Q: What does r2SCAN+rVV10 give for W(NtBu)2(NMe2)2 adsorbed on a free sheet of graphene (coverage 0.77 per nm², intact)?
A: The d_min(H_ads···C_surf), nonbonded is 2.74 Å.